Relaxed structures from a DFT study of interstitial C at the coincidence interface of Si-terminated NiSi2(111) with N-terminated TiN(111)

They can include metastable forms and reference structures, such as a clean host or a free molecule. Learned potentials proposed many of the starting structures, and made any amorphous part.

A slab (CN48Ni36Si72Ti36), relaxed in r2SCAN with the first 45 atoms held:
193
Lattice="9.52 3.2978 0 -7.616 6.5957 0 0 0 37.05" pbc="T T F"
Ti 0.306 1.656 12.431
Ti 2.287 3.661 12.417
Ti -0.454 4.377 12.404
Ti -3.348 4.911 12.533
Ti 3.202 8.759 12.548
Ti -2.504 2.222 12.554
Ti 5.094 3.204 12.62
Ti 4.212 5.913 12.556
Ti 1.45 6.527 12.563
Ti -1.447 7.036 12.591
Ti -4.405 7.54 12.559
Ti 0.417 9.352 12.62
N 1.895 2.041 13.598
N -0.888 2.814 13.59
N 1.159 4.834 13.589
N 6.697 3.858 13.659
N -1.688 5.34 13.724
N 0.177 7.631 13.656
N -2.803 8.081 13.655
N 0.099 0.089 13.759
N -3.789 3.319 13.809
N 3.753 4.257 13.755
N -4.71 5.871 13.808
N 3.059 7.093 13.819
Si -4.98 4.329 14.694
Si 1.004 1.163 14.906
Si -1.187 4.036 14.895
Si 2.369 4.491 14.895
Si 6.536 4.207 15.338
Si 0.58 7.601 15.334
Si -3.011 7.752 15.336
Ni -3.132 3.182 15.876
Ni -4.908 6.486 15.88
Ni 2.627 6.594 15.879
Ni 0.74 3.223 16.095
Ni 8.427 3.162 16.114
Ni 4.562 3.312 16.117
Ni -1.251 6.493 16.138
Si -1.142 2.089 16.631
Si 2.664 2.154 16.641
Si 0.696 5.419 16.644
Si -3.08 5.336 16.718
Si 4.481 5.473 16.72
Si -1.163 8.72 16.693
Si 2.723 8.744 16.725
N 1.996 2.124 6.501
N -0.874 2.677 6.5
N -3.728 3.229 6.519
N 6.744 3.774 6.528
N 3.9 4.327 6.516
N 1.041 4.886 6.5
N -1.82 5.434 6.512
N -4.672 5.974 6.518
N 2.944 7.082 6.52
N 0.085 7.636 6.526
N -2.762 8.175 6.526
N 1.986 9.821 6.516
Ti -1.184 1.028 7.331
Ti 3.579 2.681 7.33
Ti 0.721 3.23 7.297
Ti -2.134 3.782 7.318
Ti -4.992 4.329 7.335
Ti 5.485 4.878 7.342
Ti 2.627 5.426 7.322
Ti -0.233 5.98 7.326
Ti -3.09 6.533 7.337
Ti -5.947 7.078 7.322
Ti 1.67 8.173 7.342
Ti -1.183 8.726 7.362
N 0.393 1.575 8.839
N 2.318 3.772 8.839
N -0.547 4.34 8.835
N 5.162 3.218 8.886
N -3.403 4.881 8.879
N -6.265 5.429 8.883
N 7.048 5.429 8.867
N 4.211 5.973 8.883
N 1.366 6.543 8.866
N -1.489 7.083 8.881
N -4.349 7.61 8.865
N 0.394 9.285 8.885
Ti 1.992 2.111 9.978
Ti -0.881 2.685 9.974
Ti 3.898 4.327 10.013
Ti 1.054 4.89 9.973
Ti -1.818 5.434 9.998
Ti -4.673 5.966 10.036
Ti -7.534 6.525 10.014
Ti 5.786 6.53 10.035
Ti 2.951 7.086 10.043
Ti 6.732 3.783 10.066
Ti 0.102 7.642 10.061
Ti -2.767 8.159 10.06
N 0.719 3.228 11.178
N -2.138 3.797 11.239
N 2.64 5.42 11.249
N -5.958 7.066 11.249
N 3.586 2.629 11.268
N -4.992 4.328 11.297
N 8.289 4.347 11.269
N 5.463 4.866 11.301
N -0.192 6.013 11.258
N -3.068 6.52 11.29
N 1.669 8.198 11.3
N -1.183 8.73 11.346
Si -3.106 3.207 18.186
Si -4.943 6.489 18.189
Si 2.653 6.561 18.193
Si 0.742 3.22 18.309
Si 8.409 3.228 18.322
Si 4.515 3.267 18.325
Si -1.186 6.471 18.338
Ni -1.204 2.138 19.033
Ni 2.652 2.074 19.042
Ni 0.775 5.449 19.038
Ni -1.167 8.722 19.019
Ni -3.089 5.376 19.087
Ni 4.524 5.458 19.091
Ni 2.684 8.729 19.099
Si 0.726 1.041 19.814
Si -1.147 4.324 19.797
Si 2.639 4.302 19.794
Si 6.437 4.328 19.805
Si -3.062 7.595 19.806
Si 0.751 7.634 19.803
Si -4.976 4.324 19.86
Si -1.174 2.129 21.372
Si 2.649 2.099 21.377
Si -3.083 5.4 21.395
Si 0.752 5.42 21.366
Si 4.551 5.435 21.397
Si -1.164 8.718 21.366
Si 2.648 8.728 21.405
Ni -1.146 4.327 22.117
Ni 2.646 4.292 22.116
Ni 6.459 4.317 22.134
Ni -3.053 7.603 22.132
Ni 0.727 7.619 22.128
Ni 0.72 1.046 22.156
Ni -4.984 4.326 22.185
Si -3.048 3.219 22.909
Si 4.573 3.218 22.905
Si 8.354 3.224 22.938
Si -4.992 6.546 22.926
Si -1.162 6.492 22.944
Si 2.627 6.503 22.891
Si 0.726 3.229 22.962
Si -1.158 4.257 24.541
Si 2.66 4.298 24.464
Si -4.996 4.352 24.49
Si 6.548 4.359 24.545
Si -3.058 7.615 24.472
Si 0.718 7.581 24.47
Si 0.65 1.091 24.591
Ni 8.365 3.126 25.212
Ni 4.591 3.213 25.182
Ni -3.112 3.268 25.162
Ni -1.18 6.495 25.244
Ni 2.616 6.49 25.166
Ni -4.979 6.573 25.203
Ni 0.782 3.291 25.261
Si 4.548 5.421 25.917
Si 2.663 2.16 25.996
Si -3.1 5.424 26.023
Si -1.166 8.704 26.034
Si 2.682 8.684 25.969
Si 0.731 5.444 26.105
Ni -1.149 2.079 26.504
Si -2.99 3.182 27.477
Si 4.525 3.195 27.541
Si 8.413 3.217 27.535
Si 2.641 6.444 27.534
Si 0.648 3.157 27.643
Si -4.952 6.575 27.604
Si -1.177 6.557 27.612
Ni 4.58 5.406 28.119
Ni 2.624 2.205 28.242
Ni 2.783 8.563 28.189
Ni -3.04 5.388 28.283
Ni -1.189 8.757 28.332
Ni 0.73 5.48 28.42
Ni 0.589 0.893 29.021
Si -1.279 2.093 28.972
Si -4.821 4.184 29.156
Si 2.673 4.379 29.158
Si -1.17 4.468 29.166
Si -3.107 7.611 29.153
Si 0.741 7.813 29.162
Si 6.179 4.227 29.361
C 1.896 9.048 29.936
Si 2.55 1.609 30.518
Si 4.429 5.354 30.549
Si -5.936 5.89 30.51

A slab (CN48Ni36Si72Ti36), relaxed in r2SCAN with the first 45 atoms held:
193
Lattice="9.52 3.2978 0 -7.616 6.5957 0 0 0 37.05" pbc="T T F"
Ti 0.306 1.656 12.431
Ti 2.287 3.661 12.417
Ti -0.454 4.377 12.404
Ti -3.348 4.911 12.533
Ti 3.202 8.759 12.548
Ti -2.504 2.222 12.554
Ti 5.094 3.204 12.62
Ti 4.212 5.913 12.556
Ti 1.45 6.527 12.563
Ti -1.447 7.036 12.591
Ti -4.405 7.54 12.559
Ti 0.417 9.352 12.62
N 1.895 2.041 13.598
N -0.888 2.814 13.59
N 1.159 4.834 13.589
N 6.697 3.858 13.659
N -1.688 5.34 13.724
N 0.177 7.631 13.656
N -2.803 8.081 13.655
N 0.099 0.089 13.759
N -3.789 3.319 13.809
N 3.753 4.257 13.755
N -4.71 5.871 13.808
N 3.059 7.093 13.819
Si -4.98 4.329 14.694
Si 1.004 1.163 14.906
Si -1.187 4.036 14.895
Si 2.369 4.491 14.895
Si 6.536 4.207 15.338
Si 0.58 7.601 15.334
Si -3.011 7.752 15.336
Ni -3.132 3.182 15.876
Ni -4.908 6.486 15.88
Ni 2.627 6.594 15.879
Ni 0.74 3.223 16.095
Ni 8.427 3.162 16.114
Ni 4.562 3.312 16.117
Ni -1.251 6.493 16.138
Si -1.142 2.089 16.631
Si 2.664 2.154 16.641
Si 0.696 5.419 16.644
Si -3.08 5.336 16.718
Si 4.481 5.473 16.72
Si -1.163 8.72 16.693
Si 2.723 8.744 16.725
C 1.039 4.887 5.06
N 1.039 4.889 6.256
N 1.967 2.14 6.532
N -0.844 2.682 6.531
N -3.713 3.234 6.518
N 6.743 3.775 6.515
N 3.878 4.354 6.548
N -1.792 5.449 6.545
N -4.673 5.974 6.504
N -2.777 8.187 6.526
N 1.982 9.805 6.517
N 2.942 7.05 6.55
N 0.072 7.607 6.556
Ti -2.131 3.783 7.349
Ti -4.971 4.338 7.345
Ti 8.33 4.304 7.345
Ti -3.11 6.547 7.348
Ti -5.951 7.054 7.336
Ti 3.574 2.685 7.361
Ti 0.698 3.118 7.437
Ti 5.507 4.885 7.355
Ti 1.668 8.168 7.369
Ti -1.202 8.744 7.373
Ti 2.735 5.464 7.467
Ti -0.323 6.058 7.471
N 0.394 1.586 8.806
N 2.302 3.782 8.819
N -0.532 4.343 8.817
N 4.2 5.973 8.846
N 1.362 6.529 8.845
N -1.485 7.075 8.848
N -4.346 7.609 8.85
N 5.161 3.214 8.871
N -3.409 4.877 8.863
N -6.266 5.434 8.867
N 7.042 5.43 8.852
N 0.397 9.288 8.87
Ti 2.011 2.117 10.013
Ti -0.897 2.69 10.01
Ti 1.05 4.889 9.991
Ti -1.83 5.416 10.032
Ti -4.672 5.967 10.038
Ti -7.532 6.546 10.018
Ti 5.762 6.518 10.037
Ti 6.73 3.784 10.073
Ti 3.898 4.307 10.05
Ti 2.937 7.104 10.07
Ti 0.117 7.653 10.091
Ti -2.755 8.149 10.064
N 0.718 3.227 11.183
N -2.15 3.796 11.245
N 3.593 2.621 11.274
N -4.993 4.332 11.298
N 8.286 4.346 11.271
N 5.464 4.866 11.304
N 2.641 5.421 11.254
N -0.192 6.016 11.263
N -3.072 6.518 11.292
N -5.958 7.063 11.252
N 1.67 8.208 11.306
N -1.183 8.731 11.346
Si -3.103 3.21 18.186
Si -4.94 6.487 18.19
Si 2.652 6.562 18.19
Si 0.743 3.219 18.309
Si 8.414 3.231 18.323
Si 4.517 3.27 18.324
Si -1.184 6.475 18.339
Ni -1.201 2.14 19.041
Ni 2.654 2.071 19.033
Ni 0.776 5.446 19.035
Ni -1.164 8.729 19.018
Ni -3.083 5.378 19.092
Ni 4.523 5.465 19.086
Ni 2.688 8.727 19.102
Si 0.73 1.04 19.814
Si -1.145 4.326 19.808
Si 2.642 4.3 19.787
Si 6.433 4.335 19.805
Si -3.059 7.599 19.806
Si 0.751 7.632 19.799
Si -4.97 4.327 19.869
Si -1.176 2.136 21.38
Si 2.651 2.098 21.368
Si -3.073 5.409 21.401
Si 0.755 5.42 21.363
Si 4.548 5.446 21.392
Si -1.164 8.731 21.363
Si 2.651 8.729 21.408
Ni -1.138 4.335 22.139
Ni 2.653 4.287 22.102
Ni 6.442 4.334 22.135
Ni -3.048 7.616 22.129
Ni 0.722 7.62 22.121
Ni 0.722 1.046 22.153
Ni -4.972 4.338 22.201
Si -3.039 3.228 22.933
Si 4.572 3.222 22.925
Si 8.341 3.234 22.913
Si 2.629 6.499 22.866
Si -4.986 6.562 22.935
Si 0.737 3.228 22.963
Si -1.167 6.503 22.958
Si 2.666 4.294 24.45
Si -4.971 4.357 24.5
Si 6.524 4.368 24.542
Si -3.057 7.632 24.474
Si 0.709 7.586 24.455
Si 0.647 1.093 24.587
Si -1.141 4.27 24.559
Ni 2.619 6.481 25.127
Ni 8.328 3.138 25.176
Ni 4.582 3.221 25.217
Ni -3.075 3.268 25.203
Ni -4.965 6.595 25.217
Ni 0.802 3.284 25.266
Ni -1.189 6.51 25.27
Si 4.548 5.439 25.924
Si 2.654 8.693 25.862
Si 2.666 2.169 26.079
Si -3.108 5.441 26.065
Si 0.724 5.448 26.063
Si -1.175 8.72 26.059
Ni -1.121 2.061 26.562
Si -3.03 3.228 27.517
Si 8.348 3.179 27.514
Si 2.578 6.469 27.497
Si 0.669 3.212 27.62
Si 4.517 3.267 27.579
Si -5.037 6.614 27.604
Si -1.217 6.587 27.64
Ni 2.667 8.594 28.046
Ni 4.529 5.505 28.124
Ni 2.674 2.228 28.407
Ni -3.133 5.446 28.354
Ni 0.673 5.45 28.375
Ni -1.201 8.795 28.373
Ni 0.506 1.07 28.582
Si -1.345 2.142 29.006
Si -3.095 7.646 29.102
Si 0.775 7.731 29.136
Si -1.235 4.5 29.176
Si 2.655 4.461 29.159
Si 4.501 7.642 29.237
Si 6.112 4.316 29.373
Si 2.586 9.074 30.271
Si 1.631 1.557 30.454
Si 4.351 5.491 30.543

A slab (CN48Ni36Si72Ti36), relaxed in r2SCAN with the first 45 atoms held:
193
Lattice="9.52 3.2978 0 -7.616 6.5957 0 0 0 37.05" pbc="T T F"
Ti 0.306 1.656 12.431
Ti 2.287 3.661 12.417
Ti -0.454 4.377 12.404
Ti -3.348 4.911 12.533
Ti 3.202 8.759 12.548
Ti -2.504 2.222 12.554
Ti 5.094 3.204 12.62
Ti 4.212 5.913 12.556
Ti 1.45 6.527 12.563
Ti -1.447 7.036 12.591
Ti -4.405 7.54 12.559
Ti 0.417 9.352 12.62
N 1.895 2.041 13.598
N -0.888 2.814 13.59
N 1.159 4.834 13.589
N 6.697 3.858 13.659
N -1.688 5.34 13.724
N 0.177 7.631 13.656
N -2.803 8.081 13.655
N 0.099 0.089 13.759
N -3.789 3.319 13.809
N 3.753 4.257 13.755
N -4.71 5.871 13.808
N 3.059 7.093 13.819
Si -4.98 4.329 14.694
Si 1.004 1.163 14.906
Si -1.187 4.036 14.895
Si 2.369 4.491 14.895
Si 6.536 4.207 15.338
Si 0.58 7.601 15.334
Si -3.011 7.752 15.336
Ni -3.132 3.182 15.876
Ni -4.908 6.486 15.88
Ni 2.627 6.594 15.879
Ni 0.74 3.223 16.095
Ni 8.427 3.162 16.114
Ni 4.562 3.312 16.117
Ni -1.251 6.493 16.138
Si -1.142 2.089 16.631
Si 2.664 2.154 16.641
Si 0.696 5.419 16.644
Si -3.08 5.336 16.718
Si 4.481 5.473 16.72
Si -1.163 8.72 16.693
Si 2.723 8.744 16.725
N 1.996 2.124 6.501
N -0.874 2.677 6.5
N -3.728 3.228 6.519
N 6.744 3.774 6.528
N 3.9 4.327 6.516
N 1.041 4.886 6.5
N -1.82 5.434 6.512
N -4.672 5.973 6.518
N 2.944 7.082 6.52
N 0.085 7.636 6.526
N -2.762 8.175 6.526
N 1.986 9.821 6.516
Ti -1.184 1.028 7.331
Ti 3.578 2.681 7.33
Ti 0.72 3.23 7.297
Ti -2.134 3.781 7.318
Ti -4.991 4.329 7.335
Ti 5.485 4.877 7.342
Ti 2.627 5.426 7.322
Ti -0.233 5.98 7.326
Ti -3.09 6.532 7.337
Ti -5.947 7.077 7.322
Ti 1.67 8.172 7.342
Ti -1.183 8.726 7.362
N 0.393 1.575 8.839
N 2.318 3.772 8.839
N -0.547 4.34 8.835
N 5.162 3.218 8.886
N -3.403 4.881 8.879
N -6.265 5.429 8.883
N 7.048 5.429 8.867
N 4.211 5.973 8.883
N 1.366 6.543 8.866
N -1.489 7.082 8.881
N -4.348 7.61 8.865
N 0.394 9.285 8.886
Ti 1.992 2.111 9.978
Ti -0.881 2.685 9.974
Ti 3.898 4.326 10.013
Ti 1.054 4.89 9.973
Ti -1.818 5.434 9.998
Ti -4.674 5.966 10.036
Ti -7.534 6.525 10.014
Ti 5.786 6.53 10.035
Ti 2.951 7.086 10.043
Ti 6.732 3.783 10.066
Ti 0.102 7.642 10.061
Ti -2.767 8.159 10.06
N 0.719 3.228 11.178
N -2.138 3.797 11.239
N 2.64 5.419 11.249
N -5.958 7.066 11.249
N 3.586 2.629 11.268
N -4.992 4.328 11.296
N 8.289 4.347 11.269
N 5.463 4.866 11.301
N -0.192 6.013 11.258
N -3.068 6.52 11.29
N 1.669 8.198 11.3
N -1.183 8.729 11.346
Si -3.104 3.21 18.186
Si -4.946 6.487 18.191
Si 2.651 6.56 18.192
Si 0.743 3.217 18.309
Si 8.411 3.229 18.322
Si 4.516 3.268 18.323
Si -1.186 6.472 18.339
Ni -1.201 2.14 19.036
Ni 2.654 2.071 19.041
Ni 0.774 5.443 19.041
Ni -1.165 8.727 19.018
Ni -3.091 5.379 19.088
Ni 4.526 5.461 19.081
Ni 2.68 8.724 19.105
Si 0.726 1.039 19.812
Si -1.153 4.325 19.805
Si 2.645 4.302 19.788
Si 6.436 4.334 19.804
Si -3.058 7.598 19.807
Si 0.745 7.629 19.807
Si -4.975 4.322 19.862
Si -1.173 2.134 21.374
Si 2.654 2.096 21.373
Si -3.085 5.407 21.396
Si 0.75 5.412 21.371
Si 4.556 5.44 21.386
Si -1.16 8.728 21.364
Si 2.641 8.721 21.412
Ni -1.16 4.331 22.133
Ni 2.666 4.289 22.103
Ni 6.458 4.335 22.132
Ni -3.041 7.612 22.131
Ni 0.714 7.607 22.137
Ni 0.722 1.041 22.151
Ni -4.982 4.324 22.187
Si -3.053 3.223 22.94
Si 0.732 3.235 22.931
Si 4.591 3.222 22.922
Si 8.345 3.226 22.924
Si -4.982 6.549 22.909
Si 2.627 6.496 22.883
Si -1.174 6.488 22.982
Si 2.685 4.305 24.442
Si -4.99 4.349 24.488
Si -3.05 7.625 24.473
Si 0.692 7.568 24.477
Si 0.641 1.096 24.585
Si -1.177 4.256 24.564
Si 6.549 4.372 24.553
Ni 8.337 3.12 25.191
Ni 4.625 3.221 25.21
Ni -3.124 3.265 25.21
Ni 0.792 3.312 25.202
Ni 2.61 6.484 25.15
Ni -4.965 6.584 25.172
Ni -1.214 6.486 25.313
Si 2.671 8.699 25.89
Si 2.668 2.18 25.968
Si 4.526 5.42 25.98
Si -3.143 5.42 26.105
Si 0.719 5.442 26.083
Si -1.15 8.693 26.099
Ni -1.162 2.108 26.476
Si -3.064 3.18 27.524
Si 8.376 3.168 27.511
Si 0.694 3.277 27.546
Si 2.576 6.469 27.504
Si -4.975 6.666 27.541
Si 4.61 3.228 27.564
Si -1.262 6.528 27.691
Ni 2.76 8.664 28.075
Ni 2.704 2.271 28.201
Ni 4.472 5.441 28.211
Ni 0.485 1.178 28.354
Ni -3.252 5.356 28.427
Ni 0.672 5.431 28.425
Ni -1.11 8.727 28.428
Si -1.349 2.124 28.963
Si -1.277 4.482 29.201
Si -3.123 7.617 29.167
Si 0.984 7.627 29.216
Si 2.568 4.314 29.284
Si 6.141 4.233 29.391
Si 4.34 7.455 29.565
Si -6.511 6.7 30.122
C 2.619 8.212 30.076
Si 2.768 1.871 30.59
Si 4.378 5.259 30.638

A slab (CN48Ni36Si72Ti36), relaxed in r2SCAN with the first 45 atoms held:
193
Lattice="9.52 3.2978 0 -7.616 6.5957 0 0 0 37.05" pbc="T T F"
Ti 0.306 1.656 12.431
Ti 2.287 3.661 12.417
Ti -0.454 4.377 12.404
Ti -3.348 4.911 12.533
Ti 3.202 8.759 12.548
Ti -2.504 2.222 12.554
Ti 5.094 3.204 12.62
Ti 4.212 5.913 12.556
Ti 1.45 6.527 12.563
Ti -1.447 7.036 12.591
Ti -4.405 7.54 12.559
Ti 0.417 9.352 12.62
N 1.895 2.041 13.598
N -0.888 2.814 13.59
N 1.159 4.834 13.589
N 6.697 3.858 13.659
N -1.688 5.34 13.724
N 0.177 7.631 13.656
N -2.803 8.081 13.655
N 0.099 0.089 13.759
N -3.789 3.319 13.809
N 3.753 4.257 13.755
N -4.71 5.871 13.808
N 3.059 7.093 13.819
Si -4.98 4.329 14.694
Si 1.004 1.163 14.906
Si -1.187 4.036 14.895
Si 2.369 4.491 14.895
Si 6.536 4.207 15.338
Si 0.58 7.601 15.334
Si -3.011 7.752 15.336
Ni -3.132 3.182 15.876
Ni -4.908 6.486 15.88
Ni 2.627 6.594 15.879
Ni 0.74 3.223 16.095
Ni 8.427 3.162 16.114
Ni 4.562 3.312 16.117
Ni -1.251 6.493 16.138
Si -1.142 2.089 16.631
Si 2.664 2.154 16.641
Si 0.696 5.419 16.644
Si -3.08 5.336 16.718
Si 4.481 5.473 16.72
Si -1.163 8.72 16.693
Si 2.723 8.744 16.725
C 7.055 5.414 6.198
N -1.171 2.565 6.396
N 6.798 4.07 6.413
N 6.023 6.31 6.4
N 1.942 2.115 6.481
N 1 4.847 6.478
N -4.652 5.926 6.495
N 2.986 7.05 6.496
N 0.077 7.671 6.504
N -2.747 8.209 6.502
N 3.914 4.326 6.573
N -1.828 5.407 6.569
N 1.97 9.823 6.572
Ti 0.646 3.202 7.232
Ti 3.526 2.663 7.347
Ti 2.58 5.397 7.344
Ti -0.234 6.015 7.346
Ti -5.919 7.038 7.344
Ti 4.575 7.579 7.272
Ti -1.179 8.767 7.304
Ti -3.081 6.569 7.353
Ti 1.707 8.133 7.354
Ti -2.117 3.918 7.618
Ti 8.439 4.214 7.621
Ti 5.343 4.818 7.637
N 0.394 1.58 8.805
N 5.171 3.21 8.846
N 2.289 3.756 8.79
N -0.536 4.32 8.794
N -3.418 4.867 8.832
N 4.212 5.977 8.844
N 1.364 6.534 8.811
N -1.484 7.107 8.819
N -4.351 7.606 8.812
N 3.274 8.704 8.825
N 0.385 9.278 8.848
N 7.042 5.421 8.931
Ti 1.974 2.106 9.982
Ti 1.014 4.878 9.971
Ti -1.814 5.467 10.034
Ti -4.635 5.948 10.03
Ti 2.966 7.064 10.035
Ti 2.026 9.786 10.047
Ti -0.888 2.676 10.054
Ti 6.728 3.792 10.14
Ti 3.86 4.311 10.055
Ti 5.785 6.516 10.108
Ti 0.111 7.657 10.059
Ti -2.766 8.18 10.055
N 0.727 3.229 11.184
N 3.584 2.617 11.271
N -2.137 3.812 11.254
N -5 4.333 11.299
N 8.297 4.333 11.286
N 5.447 4.857 11.318
N 2.628 5.422 11.253
N -0.182 6.021 11.262
N -3.073 6.532 11.297
N -5.948 7.057 11.252
N 1.676 8.187 11.303
N -1.184 8.72 11.347
Si -3.106 3.208 18.186
Si -4.942 6.486 18.189
Si 2.65 6.561 18.19
Si 0.74 3.216 18.309
Si 8.41 3.229 18.323
Si 4.515 3.269 18.324
Si -1.186 6.472 18.339
Ni -1.205 2.138 19.042
Ni 2.652 2.07 19.033
Ni 0.773 5.444 19.035
Ni -1.166 8.726 19.018
Ni -3.086 5.376 19.091
Ni 4.52 5.463 19.086
Ni 2.684 8.725 19.101
Si 0.727 1.038 19.813
Si -1.148 4.324 19.808
Si 2.64 4.298 19.786
Si 6.43 4.333 19.805
Si -3.062 7.597 19.805
Si 0.748 7.63 19.798
Si -4.973 4.325 19.868
Si -1.181 2.132 21.379
Si 2.647 2.094 21.367
Si -3.077 5.406 21.401
Si 0.751 5.417 21.362
Si 4.544 5.443 21.391
Si -1.168 8.728 21.363
Si 2.647 8.726 21.407
Ni -1.143 4.331 22.139
Ni 2.649 4.283 22.102
Ni 6.438 4.331 22.135
Ni -3.052 7.612 22.129
Ni 0.718 7.616 22.12
Ni 0.718 1.043 22.153
Ni -4.976 4.334 22.199
Si -3.044 3.225 22.933
Si 4.568 3.218 22.925
Si 8.336 3.23 22.912
Si 2.625 6.495 22.865
Si -4.99 6.558 22.934
Si 0.733 3.224 22.962
Si -1.171 6.499 22.957
Si 2.661 4.29 24.449
Si -4.976 4.352 24.498
Si 6.518 4.363 24.542
Si -3.062 7.627 24.472
Si 0.704 7.581 24.454
Si 0.641 1.088 24.586
Si -1.147 4.265 24.558
Ni 2.614 6.476 25.125
Ni 8.322 3.133 25.174
Ni 4.577 3.216 25.217
Ni -3.081 3.264 25.203
Ni -4.971 6.59 25.215
Ni 0.797 3.279 25.265
Ni -1.194 6.505 25.269
Si 4.543 5.435 25.923
Si 2.649 8.688 25.86
Si 2.66 2.164 26.078
Si -3.113 5.436 26.064
Si 0.718 5.444 26.062
Si -1.181 8.715 26.058
Ni -1.129 2.056 26.56
Si -3.036 3.223 27.516
Si 8.341 3.174 27.511
Si 2.571 6.464 27.496
Si 0.663 3.208 27.619
Si 4.51 3.262 27.579
Si -5.044 6.609 27.602
Si -1.223 6.582 27.639
Ni 2.66 8.59 28.043
Ni 4.522 5.5 28.123
Ni 2.666 2.222 28.406
Ni -3.139 5.441 28.353
Ni 0.667 5.445 28.375
Ni -1.208 8.79 28.371
Ni 0.498 1.066 28.578
Si -1.354 2.137 29.006
Si -3.102 7.641 29.1
Si 0.769 7.727 29.134
Si -1.242 4.495 29.175
Si 2.649 4.455 29.159
Si 4.495 7.638 29.237
Si 6.104 4.311 29.374
Si 2.58 9.07 30.267
Si 1.615 1.559 30.452
Si 4.344 5.488 30.542
